When sulfur substituting for fluorine (S(F)) in Y(CN₂)F (P2₁/m, monoclinic) (chemical potential limit: equilibrium with host decomposition phases) is calculated with r²SCAN with HSE06 band edges, the formation energy at the VBM for charge state +3 is 1.44 eV, the formation energy at the VBM for charge state +1 is 1.19 eV, the formation energy at the VBM for charge state 0 is 2.76 eV and the formation energy at the VBM for charge state -1 is 4.51 eV.
We ran HSE06 on Cu₂MoSe₄ (P4̄2m, tetragonal) and found that its calculated band gap energy E_g of the free-standing monolayer is 1.65 eV.
When ordered CdTe₀.₅Se₀.₅ (I4̄2d, tetragonal) is calculated with r²SCAN+rVV10, the minimum cadmium–selenium bond distance d_min is 2.65 Å and the minimum cadmium–tellurium bond distance d_min is 2.81 Å.
When a (101̄0) slab of Ti₄GeC₃ MAX phase (top layer Ge (out of Ti₂GeC₂), then 2 Ti (out of Ti₄C₂), 2 C (out of Ti₂GeC₂), Ti₂Ge (out of Ti₂GeC₂), Ti₂C₂ (out of Ti₄C₂), Ti₂C₂ (out of Ti₂GeC₂) and Ti₂GeC₂) is calculated with r²SCAN, the surface energy σ is 2.04 J m-2.
When a (110) slab of Sc₅Rh₂In₄ (Pbam, orthorhombic) (top layer Rh, then Sc) is calculated with r²SCAN, the work function is 3.75 eV.
We ran DD-RSH-CAM on Mg on Al's site in kyanite-type Al2GeO5 (P-1) (site 2i at 0.45 0.71 0.7) (remark: further charges may be stable) and found that its (0/−) charge transition level above the VBM is 2.08 eV and its (0/−) charge transition level below the CBM is 6.04 eV.
We ran r²SCAN on a (100) slab of YTiSi (P4/nmm, tetragonal) (top layer YTiSi, then YTiSi) and found that its work function is 3.51 eV.
We ran r²SCAN+U on the (10-10) surface of paraelectric hexagonal YMnO3 (P63/mmc) (ending in MnO2 over Y2O2) and found that its Δz of surface Mn (positive away from the slab center) is -0.36 Å.
We ran r²SCAN on a (010) slab of AgPtAsS₂ (Cmc2₁, orthorhombic) (top layer Ag, then S) and found that its Δz of surface Ag (positive away from the slab center) is -0.45 Å.
We ran r²SCAN+rVV10 with HSE06 band edges on nitrogen substituting for selenium (N(Se)) in Nb₂Se₉ (P1̄, triclinic) (on the 2i (0.08, 0.84, 0.17) site) and found that its emission FWHM at 300 K for hole capture in charge state -1 is 0.33 eV.
We ran r²SCAN on a (111) slab of Ce₃AlC (Pm3̄m, cubic) (top layer C, then Ce₃Al and, on the other side, top layer Ce₃Al, then C) and found that its average surface formation energy is 1.19 J m-2 and its mean tensile surface stress averaged over in-plane directions is 0.7 N/m.
When fluorine substituting for oxygen (F(O)) in polonium(IV) oxide (Fm3̄m, cubic) is calculated with DD-RSH-CAM (remark: further charges may be stable), the (+/−) charge transition level above the VBM is 2.71 eV and the (+/−) charge transition level below the CBM is 0.12 eV.
We ran r²SCAN on a (001) slab of SrAu₃In₃ (Pmmn, orthorhombic) (top layer Au, then 2 In) and found that its work function is 4.26 eV.
When the (001) surface of Ag2In2Se3S (C2) (ending in Se over In, from the bulk band edges) is calculated with HSE06, the conduction band minimum below the vacuum level is 4.99 eV.
We ran DD-RSH-CAM on nitrogen on the gallium site (N(Ga)) in ordered In₀.₇₅Ga₀.₂₅N (Cm, monoclinic) and found that its (2+/+) charge transition level above the VBM is 0.95 eV, its (2+/+) charge transition level below the CBM is 0.03 eV, its (+/0) charge transition level above the VBM is 0.98 eV and its (+/0) charge transition level below the CBM is 0.00 eV.
We ran r²SCAN on a (100) slab of Pd₃Ga₇ (Im3̄m, cubic) (top layer a half-occupied layer of Ga, then PdGa₄) and found that its Δz of surface Ga (positive away from the slab center) is -0.26 Å.
When carbon substituting for germanium (C(Ge)) in ordered Ge₀.₃₁₂₅Si₀.₆₈₇₅ (Cm, monoclinic) (Wyckoff position 2a at (0.53, 0, 0.61), chemical potentials most favourable to the defect) is calculated with r²SCAN with HSE06 band edges, the formation energy at the VBM for charge state 0 is 2.25 eV.
When a (100) slab of Ni₃PtSi₄ (P2₁/m, monoclinic) (top layer a half-occupied layer of Si, then Si and Ni₂Pt₂) is calculated with r²SCAN, the work function is 4.93 eV.
When beryllium substituting for boron (Be(B)) in silver(I) orthoborate (R3̄c, rhombohedral) is calculated with r²SCAN with HSE06 band edges (remark: further charges may be stable), the ZPL position for electron capture by a center of charge 0 is 1.35 eV, the Franck–Condon shift for electron capture at charge 0 is 0.73 eV, the average phonon energy ⟨ħω⟩ for electron trapping at a defect of charge 0 is 46 meV, the classical barrier for electron capture by multiphonon emission at a center of charge 0 is 0.13 eV, the emission peak energy for radiative electron capture in charge state 0 is 0.62 eV and the emission bandwidth at 300 K for electron capture by a center of charge 0 is 0.51 eV.
We ran r²SCAN on a (101̄1) slab of Ba₄RhO₆ (R3̄c, rhombohedral) (top layer a half-occupied layer of Ba, then O, from the bulk band edges) (remark: The ionisation energy lies outside the usual range, so it may be wrong) and found that its conduction band minimum below the vacuum level is 1.49 eV.
When a (111̄) slab of Be₂Sn₂As₃P (C2, monoclinic) (top layer As, then Sn and, on the other side, top layer As, then BeSn) is calculated with r²SCAN, the average surface formation energy is 0.86 J m-2, the lowest empty surface level below the bottom of the conduction band is 0.48 eV and the mean tensile surface stress averaged over in-plane directions is 0.5 N/m.
We ran r²SCAN on a (0001) slab of SrZn₅ (P6/mmm, hexagonal) (top layer SrZn₂, then 3 Zn) and found that its work function is 3.35 eV.
When Gd on Ca's site in Ca2MgWO6 (P21/c) is calculated with r²SCAN with HSE06 band edges (remark: further charges may be stable; Its formation energy is below zero at every Fermi level, so either the crystal takes up this defect in bulk, or a competing phase that would limit it isn't listed, or that is only the error of Gd's chemical potential), the zero-phonon line (ZPL) for hole capture at q = 0 is 3.93 eV, the Franck–Condon shift for hole capture at charge 0 is 0.95 eV, the ⟨ħω⟩ (h⁺ capture, initial q = 0) is 81 meV, the lower bound on the HR factor for hole capture at charge 0 is 11.7, the ΔE_b (classical, nonradiative hole capture, q = 0) is 2.36 eV and the E_em (radiative h⁺ capture, initial charge 0) is 2.99 eV.
When N on Se's site in HfSe3 (P21/m) (site 2e at 0.61 0.25 0.83, in the growth that favours it most) is calculated with r²SCAN+rVV10 with HSE06 band edges, the formation energy at the VBM for charge state +1 is 2.91 eV, the formation energy at the VBM for charge state 0 is 2.82 eV and the formation energy at the VBM for charge state -1 is 3.20 eV.
As measured, ZnGeAs2 (chalcopyrite, I-42d) has an electron affinity of 4.2 eV. We ran r²SCAN on the (101) surface of chalcopyrite ZnGeAs2 (I-42d) (ending in half a plane of As over Zn, As and Ge, from the bulk band edges) and found that its conduction band minimum below the vacuum level is 4.08 eV.
We ran r²SCAN on the (001) surface of Y5Ir2O12 (C2/m) (ending in YO2 over 2 O) and found that its work function is 4.42 eV.
When a hydrogen interstitial defect (Hᵢ) in YSc₂In₃Se₆ (C2/m, monoclinic) (under the most favorable growth conditions for the defect) is calculated with r²SCAN+rVV10 with HSE06 band edges, the formation energy at the VBM for charge state +1 is 2.30 eV, the formation energy at the VBM for charge state 0 is 1.59 eV and the formation energy at the VBM for charge state -1 is 1.59 eV.
We ran r²SCAN+rVV10 on a (0001) slab of Ba₅As₃ (P6₃/mcm, hexagonal) (top layer a half-occupied layer of Ba, then Ba₃As₃) and found that its tensile surface stress τ averaged over in-plane directions is 0.0 N/m.
We ran r²SCAN with HSE06 band edges on Nd on Na's site in Na8GeAs4 (Fd-3m) (site 16c at 0 0 0, in the growth that favours it most) (remark: further charges may be stable) and found that its formation energy at the VBM for charge state +2 is -0.35 eV.
When F on O's site in BiScO4 (Cmmm) (site 4g at 0.31 0 0, in equilibrium with the phases into which the crystal would decompose) is calculated with r²SCAN with HSE06 band edges, the formation energy at the VBM for charge state +1 is -1.11 eV and the formation energy at the VBM for charge state 0 is 0.63 eV.
We ran r²SCAN with HSE06 band edges on niobium on the tin site (Nb(Sn)) in foordite tin niobate (remark: further charges may be stable) and found that its number of unpaired spins in charge state +3 is 0.00, its number of unpaired spins in charge state +2 is 1 and its number of unpaired spins in charge state +1 is 2.
When bismuth on the nitrogen site (Bi(N)) in antiperovskite Mg₃BiN is calculated with r²SCAN with HSE06 band edges, the number of unpaired spins in charge state +1 is 1 and the number of unpaired spins in charge state 0 is 0.00.